Calculated properties

r2SCAN ΔSCF on HSE06 geometries predicts that an O atom (bonded to 2 Si at 1.64 Å with an angle of 136°; 4.6 Å from the defect's centre; 4.1 Å into the amorphous SiO2 from the other interface) at an O vacancy (charge 0; 6.2 Å into the amorphous SiO2 from the interface) in a stack of monoclinic HfO2(001) film on an amorphous SiO2 substrate (remark: atoms' shifts narrowly missed their lab check; one small model of the interface) has an O 1s binding energy shift with respect to the same atom without the defect of -0.07 eV.

r2SCAN ΔSCF on r2SCAN+rVV10 geometries predicts that an O atom (in C2H3O2; bonded to C, and to Zn of the surface; one of 2 alike) of reacted acetic acid (split into C2H3O2 (on Zn) and H (on F)) on fluorinated wurtzite ZnO(0001), with 5.6 bridging F per nm² (θ = 0.92 nm⁻²) (remark: not checked against measurements; the slab has an unscreened polarization field; other products may be lower) has an O 1s core-electron binding energy shift (ΔCEBE) relative to O bound to C in an isolated AcOH molecule of -0.98 eV, an O 1s binding-energy shift excluding final-state relaxation, relative to O bound to C in gaseous AcOH of 1.03 eV and a final-state effect on the O 1s core-electron binding energy shift from O bonded to C in gaseous AcOH of -2.01 eV.

HSE06 ΔSCF on r2SCAN geometries gives an O atom (neighbours In at 2.14 Å (which has 5 O), In at 2.17 Å (6 O), Zn at 2.18 Å (5 O), In at 2.19 Å (6 O); 2.9 Å from the defect) at an O vacancy holding one H (charge +1; as H on metal; the missing O was bonded to 1 In and 2 Ga; nearest metals Ga at 1.7 Å, In at 2.7 Å, Ga at 2.9 Å, Ga at 3.0 Å and Zn at 3.1 Å) in amorphous oxide with a metal composition of In:Ga:Zn = 1:2:1 (remark: not checked against measurements; a learned potential made the glass; without the cell's charged background, about 0.2 eV higher per unit of positive charge) a ΔE_B(O 1s) with respect to the pristine-film O average of -0.92 eV.

LAK ΔSCF on r2SCAN geometries predicts that an O atom (bonded to 1 Hf at 2.04 Å and 2 Zr at 2.15 to 2.16 Å; 3.3 Å from the defect's centre; 3.6 Å into the orthorhombic Hf0.5Zr0.5O2 from the electrode's outer plane that the polarization points towards) at an O vacancy (2.0 Å into the orthorhombic Hf0.5Zr0.5O2 from the electrode's outer plane that the polarization points towards) in a stack of W(001)/Hf0.5Zr0.5O2/W(001) heterostructure with Hf0.5Zr0.5O2 in the orthorhombic phase (remark: atoms' shifts narrowly missed their lab check; one small model of the interface; the shift's zero is unsure by a few tenths of an eV) has an O 1s BE shift with respect to the mean pristine orthorhombic Hf0.5Zr0.5O2 line between 3 and 5.5 Å from the metal of -0.34 eV.